Calculated properties

| Compound | System | Theory | Shortest Ag-Ag distance in the cluster [Å] | Distance to the nearest surface N atom [Å] | Total Bader charge of the cluster [e] | μ_spin(cluster), Hirshfeld [Bohr magnetons] | Cluster/support interaction energy with the isolated cluster kept at its adsorbed geometry (positive for attraction) [eV] |
|---|---|---|---|---|---|---|---|
| Ag_5 on β-Si₃N₄(101̄0) (4.5 NH₂ nm⁻² and 4.5 NH nm⁻²) | lowest-energy 2D structure, lying flat | r2SCAN+rVV10 | 2.60 | 2.26 | -0.09 | 0.8 | 3.47 |